1. OH-terminated α-cristobalite SiO₂(101), 4.9 single SiOH/nm², reaction O-AlMeCl* + O3 → O-AlCl(CH2-OOOH)* (oxidant's insertion; following O-H* + AlMe2Cl → O-AlMeCl* + CH4; the grafted Al is bonded to one O and one OH of the surface), 1.63 nm² cell: rev-vdW-DF2//r2SCAN+rVV10 (remark: not checked against measurements; one determinant describes ozone poorly; the saddle may be that of another motion) energy barrier measured from the adsorbed state 0.72 eV, transition-state energy relative to the separated reactants 0.38 eV, Ea,rev 2.29 eV, overall energy barrier (largest rise from any state to a later one) 0.72 eV